Simulation summary

When a silicon vacancy near the interface of SiO2 with the two polar faces of 4H-SiC in model 3 (SiO2/4H-SiC(0001) (Si-face), interface 1, depth 0.6 Å in the 4H-SiC, coordinated by 3 C + 1 O) is calculated with HSE06 (remark: one site in one model; this method missed its lab check), the isotropic C-13 hyperfine coupling of the atom with the most spin (charge state -2) is 70.0 MHz.